crystal; symmetry; theory; result
GaNi₂LaN; Cmcm; r²SCAN; "n(La 5d) per atom summed over filled states 1.9; normalized first moment of the occupied La 5d projected density of states about EF -2.83 eV; n(La 4f) per atom summed over filled states 0.2; normalized first moment of the occupied La 4f projected density of states about EF -2.00 eV; n(Ni 3d) per atom summed over filled states 8.7; normalized first moment of the occupied Ni 3d projected density of states about EF -1.85 eV"
Na2CaP2S6·8H2O; C2/c; r2SCAN+rVV10; "valence-band density-of-states effective mass 6.8 m0; Nv at room temperature 4.4e+20 per cm³; E(VB) − E(VB−1) 0.00 eV"
La₅PSe₄; I4/mmm; r2SCAN+rVV10; average imaginary part of the interband relative permittivity (800–2500 nm) 3.8
SrLiAsS₃; P2₁/c; r²SCAN; ΔHf -1.3 eV atom⁻¹